r2SCAN+rVV10 gives triclinic C$_{11}$H$_9$N$_5$O$_6$ (space group No. 2) a m*$_{DOS}$ (electrons) of 6.1 mₑ, an effective conduction band density of states (300 K) of 3.8e+20 per cm³, a splitting between the lowest and second-lowest conduction bands of 0.12 eV, a hole effective mass m$_h$* of 7.4 mₑ, a valence band DOS mass of 8.2 mₑ and an effective DOS N$_v$ (T = 300 K) of 5.9e+20 per cm³.